Computed values

Formula & Space group & System & Method & Result \\
\hline
trigonal ordered In$_{0.5}$Ga$_{0.5}$Sb & P3m1, No. 156 & applied [11$\bar{2}$0]–[1$\bar{1}$00] shear of +1.5% & PBEsol & energy difference ΔE with respect to the unstrained lattice 0.530 meV/atom; shearing stress 0.351 GPa \\
tetragonal SrFeCO$_{2}$ & P4/mmm, No. 123 & FM ordering & HSE06 & magnetization M 0.37 μB/atom \\